{"formula": "gas-phase ligand exchange Pt(CH3)2(cod) + SiH3N(CH3)2 → Pt(N(CH3)2)(CH3)(cod) + SiH3CH3", "case": "cod: 1,5-cyclooctadiene", "xc": "ωB97X-D3(BJ)", "r(Pt–N) for the bond formed in the first product [Å]": 2.00, "MBO(Pt–N) for the new bond in the first product": 0.74, "Hirshfeld stockholder charge on the first product's platinum atom [e]": 0.41, "new Si–C bond length in the second product [Å]": 1.87, "second-product Mayer bond order for the newly created Si–C bond": 1.10, "partial atomic charge of silicon in the second product (Hirshfeld method) [e]": 0.31}
{"formula": "gas-phase protolysis Pt(MeCp)(CH3)3 + (CH3)3CNH2 → Pt((CH3)3CNH)(MeCp)(CH3)2 + CH4", "xc": "ωB97X-D3(BJ)", "r(Pt–N) for the bond formed in the first product [Å]": 2.03, "MBO(Pt–N) for the new bond in the first product": 0.80, "Hirshfeld stockholder charge on the first product's platinum atom [e]": 0.53, "new H–C bond length in the second product [Å]": 1.10, "second-product Mayer bond order for the newly created H–C bond": 1.00}